Calculated properties

Q: What does r²SCAN give for La4Co5Ir (C2/m)?
A: The formation energy is -0.2 eV/atom.

Q: What does r²SCAN give for SrLaCuN2 (I41/amd)?
A: The formation energy is -1.0 eV/atom.

Q: What does r²SCAN+rVV10 give for VAu5BeSb3 (Pm)?
A: The formation energy is 0.0 eV/atom.

Q: What does r²SCAN+U give for NiV2O6 (P-1)?
A: The formation energy is -2.1 eV/atom.

Task: estimate the r²SCAN+rVV10 result for Ge2Bi5 (R-3m).
Answer: formation energy 0.2 eV/atom

Q: What does r²SCAN give for Ag2HfO3 (C2/m)?
A: The formation energy is -1.9 eV/atom.

Task: estimate the r²SCAN result for Ta6NbBi (Pm-3).
Answer: formation energy 0.1 eV/atom

Task: estimate the r²SCAN+U result for Cu3HgMnSbO6 (C2).
Answer: formation energy -1.1 eV/atom

Task: estimate the r²SCAN result for LaV2Cu2 (P3m1).
Answer: formation energy 0.0 eV/atom

Q: What does r²SCAN+U give for Li3MgNi3RuO8 (P2)?
A: The formation energy is -1.8 eV/atom.

Q: What does r²SCAN give for NaMgScWO6 (R3)?
A: The formation energy is -2.8 eV/atom.

Q: What does r²SCAN give for Y4O5 (P-1)?
A: The formation energy is -3.5 eV/atom.

Task: estimate the r²SCAN result for NiZrN2 (Cmcm).
Answer: formation energy -0.9 eV/atom

Task: estimate the r²SCAN+rVV10 result for Ga3Br5 (Cm).
Answer: formation energy -0.8 eV/atom

Q: What does r²SCAN give for Re5Os4B (P-6m2)?
A: The formation energy is -0.1 eV/atom.

Q: What does r²SCAN+rVV10 give for BiZn2Mn2GaTe4 (R3m)?
A: The formation energy is -0.4 eV/atom.

Task: estimate the r²SCAN result for La3O4F (Cmcm).
Answer: formation energy -3.8 eV/atom

Task: estimate the HSE result for Ba2CeTaO5N (I4mm).
Answer: formation energy -2.8 eV/atom

Q: What does GGA-PBEsol give for CdPo (P63mc)?
A: The formation energy is -0.2 eV/atom.

Task: estimate the r²SCAN result for InRhTiO5 (P21/c).
Answer: formation energy -2.1 eV/atom

Task: estimate the r²SCAN+rVV10 result for Ag2TaSbO6 (R-3).
Answer: formation energy -1.7 eV/atom

Q: What does r²SCAN+rVV10 give for YCuNiS4 (Cm)?
A: The formation energy is -0.9 eV/atom.

Task: estimate the r²SCAN result for TaC (P63/mmc) (no spin).
Answer: formation energy -0.6 eV/atom
In experiments on TaC (Fm-3m), the formation enthalpy is -35 kcal/mol (298 K).

Task: estimate the GGA-PBEsol result for La2FeGe4 (Amm2).
Answer: formation energy -0.6 eV/atom

Task: estimate the r²SCAN result for B2 NiAl (Pm-3m).
Answer: formation energy -0.7 eV/atom
In experiments on it, the formation enthalpy is -118 kJ/mol (β′, 298 K).

Task: estimate the r²SCAN result for ZnZrO3 (P63mc).
Answer: formation energy -2.8 eV/atom

Task: estimate the r²SCAN result for HfAgSn2 (C2).
Answer: formation energy -0.2 eV/atom

Q: What does r²SCAN+rVV10 give for RuNb2O7 (P21)?
A: The formation energy is -2.4 eV/atom.

Q: What does r²SCAN give for NbFeSi (Pnma)?
A: The formation energy is -0.6 eV/atom.

Q: What does r²SCAN give for Ga2O3 (C2/c)?
A: The formation energy is -2.1 eV/atom.
Measurements on Ga2O3 (β, monoclinic, C2/m) find a formation enthalpy of -1089.1 kJ/mol.

Task: estimate the r²SCAN result for Zn9Fe3N8 (P-1).
Answer: formation energy 0.0 eV/atom

Task: estimate the r²SCAN result for LiFe2N2 (P-4m2).
Answer: formation energy -0.1 eV/atom